1. hexagonal Cs3Te2S (P-62m, hexagonal): r2SCAN+rVV10 electron occupation of the 5p subshell per cesium atom 6.0, occupied Cs 5p band center relative to the valence band maximum -8.60 eV, electron occupation of the 5s subshell per tellurium atom 1.8, occupied Te 5s band center relative to the valence band maximum -10.09 eV, electron occupation of the 5p subshell per tellurium atom 4.8, occupied Te 5p band center relative to the valence band maximum -1.38 eV
2. rhombohedral Mg3Pd4Sb (R-3m, rhombohedral): r2SCAN elastic stiffness constant C11 179 GPa, elastic stiffness constant C12 79.3 GPa, elastic stiffness constant C13 73.1 GPa, elastic stiffness constant C33 197 GPa, elastic stiffness constant C44 33.7 GPa, elastic stiffness constant C14 -20.6 GPa
3. monoclinic K2TlUSe4 (P2/m, monoclinic): HSE06 calculated Eg^dir 1.27 eV
4. orthorhombic NiPd4Au (Pmmm, orthorhombic): r2SCAN ωp 5.29 eV, r.m.s. Fermi speed 4.23 ×10⁵ m/s, figure of merit ρ0λ 9.87 ×10⁻¹⁶ Ω m², minimum plasma frequency 4.90 eV, ħω_p (max) 5.88 eV, best-axis ρλ 7.37 ×10⁻¹⁶ Ω m²
5. hexagonal ScMg6Ag (P-6m2, hexagonal): r2SCAN worst-axis resistivity scaling figure of merit ρ0 × λ 21.5 ×10⁻¹⁶ Ω m²
6. monoclinic Dy3Sc2S7 (C2/m, monoclinic): r2SCAN average Bader volume per Dy atom 15.5 Å^3, average Bader volume per Sc atom 10.4 Å^3, average Bader volume per S atom 26.6 Å^3
7. monoclinic C14H20Br3IN2 (C2/c, monoclinic): r2SCAN+rVV10 effective electron mass m*e (∥ [101]) 12 m_e
8. rhombohedral Cu3MnCr8Se16 (R3m, rhombohedral): r2SCAN elastic stiffness constant C11 116 GPa, elastic stiffness constant C12 60.0 GPa, elastic stiffness constant C13 57.9 GPa, elastic stiffness constant C33 119 GPa, elastic stiffness constant C44 27.8 GPa, elastic stiffness constant C14 -1.6 GPa
9. monoclinic RbK5H6 (C2/m, monoclinic): r2SCAN formation enthalpy -0.28 eV per atom
10. tetragonal Ti4WAl3 (P4/mmm, tetragonal): r2SCAN electronic density of states N(EF) with SO coupling 0.82 per eV per atom, cohesive energy per atom with spin-orbit coupling (SOC) 4.95 eV per atom
11. tetragonal ordered Mg0.75Zn0.25In3 (P4/mmm, tetragonal): r2SCAN volume per atom 24.1 A^3/atom
12. triclinic C7H11MnN5O7 (P-1, triclinic): r2SCAN+rVV10 electron occupation of the 3d subshell per manganese atom 5.2, occupied Mn 3d band center relative to the valence band maximum -1.55 eV, electron occupation of the 2p subshell per carbon atom 2.0, occupied C 2p band center relative to the valence band maximum -6.79 eV, electron occupation of the 2p subshell per oxygen atom 4.8, occupied O 2p band center relative to the valence band maximum -5.37 eV
13. rhombohedral La4Zn2InAl (R-3m, rhombohedral): r2SCAN unscreened Drude ħω_p 2.57 eV, smallest principal value of unscreened ħω_p 2.41 eV, first (lowest) plasmon energy 11.69 eV, −ε′/ε″ (633 nm) 0.08, opaque-surface solar absorptance α_sol 40 %, T_vis of a 10 nm film 19 %
14. hexagonal La3IrPd2Sn3 (P-62m, hexagonal): r2SCAN unscreened Drude ħω_p 2.62 eV, smallest principal value of unscreened ħω_p 2.29 eV, first (lowest) plasmon energy 13.11 eV, opaque-surface solar absorptance α_sol 51 %, T_vis of a 10 nm film 24 %, bandwidth of hyperbolic dispersion 0.00 eV
15. cubic Ni3AuO (Pm-3m, cubic): r2SCAN elastic stiffness constant C11 231 GPa, elastic stiffness constant C12 106 GPa, elastic stiffness constant C44 54.7 GPa
16. La2RhGa (P21/m): r2SCAN elastic stiffness constant C46 -1.1 GPa
17. tetragonal HfTiPdAg (P4mm, tetragonal): r2SCAN formation enthalpy -0.35 eV per atom
18. hexagonal U2Mn12P7 (P-6, hexagonal): r2SCAN saturation magnetisation μ_0M_s 0.12 T, spin polarization at the Fermi level 32 %
19. rhombohedral La2TiCo16 (R3m, rhombohedral): r2SCAN average La Bader charge 1.39 e, average Ti Bader charge 1.37 e, average Co Bader charge -0.26 e
20. tetragonal Y5PtGa2 (I4/mcm, tetragonal): r2SCAN real dielectric function ε1(633 nm) -5.5, ε″(633 nm) 15
21. Hf4Cu2O (Fd-3m): r2SCAN hafnium 5d density of states at the Fermi energy per eV per hafnium atom 0.83, copper 3d density of states at the Fermi energy per eV per copper atom 0.17, oxygen 2p density of states at the Fermi energy per eV per oxygen atom 0.049
22. trigonal TiNb3Cr8 (P3m1, trigonal): r2SCAN electron occupation of the 3d subshell per titanium atom 2.7, Ti 3d-band center vs. EF (occupied states) -1.77 eV, electron occupation of the 4d subshell per niobium atom 4.2, Nb 4d-band center vs. EF (occupied states) -2.33 eV, electron occupation of the 3d subshell per chromium atom 5.2, Cr 3d-band center vs. EF (occupied states) -2.03 eV
23. tetragonal La9InSn2 (P4/mmm, tetragonal): r2SCAN volume per atom 32.4 A^3/atom
24. trigonal Na2BaPtH8 (P-3m1, trigonal): r2SCAN shifted to the HSE06 gap calculated onset–gap separation (E_onset − E_gap) 1.10 eV, direct-transition absorption onset at α = 10 × 10⁴ cm⁻¹ 4.46 eV, α_dir(589 nm) 0.00 per μm, ideal solar cell efficiency for a 0.5 μm thick absorber with direct absorption only 1.5 %
25. tetragonal V2FeNi (P4/mmm, tetragonal): r2SCAN average Bader volume per V atom 10.5 Å^3, average Bader volume per Fe atom 14.4 Å^3, average Bader volume per Ni atom 14.5 Å^3
26. monoclinic C14H16N2S4 (C2/c, monoclinic): r2SCAN+rVV10 effective electron mass at 24° to the [101] direction 3.0 m_e, effective electron mass at 25° to the [10−1] direction 3.9 m_e, electron effective mass along b 4.6 m_e
27. LaCu5Au7 (Imm2): r2SCAN calculated Eg^SOC 0.00 eV
28. Rb3TlO3 (P21/c): r2SCAN elastic stiffness constant C44 14.0 GPa, elastic stiffness constant C55 16.2 GPa, elastic stiffness constant C66 4.7 GPa, elastic stiffness constant C15 3.7 GPa, elastic stiffness constant C25 1.9 GPa, elastic stiffness constant C35 2.0 GPa
29. monoclinic Y2Pt3 (C2/m, monoclinic): r2SCAN elastic stiffness constant C11 163 GPa, elastic stiffness constant C12 113 GPa, elastic stiffness constant C13 83.4 GPa, elastic stiffness constant C22 195 GPa, elastic stiffness constant C23 118 GPa, elastic stiffness constant C33 218 GPa
30. cubic MnFe3 (Pm-3n, cubic): r2SCAN nearest-neighbour Fe–Fe distance 2.30 angstrom, distance between the nearest manganese and iron atoms 2.57 angstrom
31. rhombohedral K3La3HfTe8 (R-3m, rhombohedral): r2SCAN+rVV10 electron occupation of the 5s subshell per tellurium atom 1.7, occupied Te 5s band center relative to the valence band maximum -9.91 eV, electron occupation of the 5p subshell per tellurium atom 4.7, occupied Te 5p band center relative to the valence band maximum -1.50 eV
32. orthorhombic YMg14Nb (Amm2, orthorhombic): r2SCAN average Y Bader charge 0.91 e, average Mg Bader charge 0.32 e, average Nb Bader charge -5.27 e